Computed values

crystal; symmetry; functional; result
monoclinic In2Au2Pd3; C2/m; DFT (r2SCAN); "electrons per atom (filled shells, Pd 4d) 9.4; band centre from the Fermi level (filled shells, Pd 4d) -2.64 eV; electrons per atom (filled shells, Au 5d) 9.6; band centre from the Fermi level (filled shells, Au 5d) -4.75 eV; electrons per atom (filled shells, In 5s) 1.1; band centre from the Fermi level (filled shells, In 5s) -6.33 eV"
monoclinic Au6ZrY2; C2/m; DFT (r2SCAN); "colour CIELAB (L*) 75; colour CIELAB (a*) 1; colour CIELAB (b*) 8; colour CIELAB (C*) 8"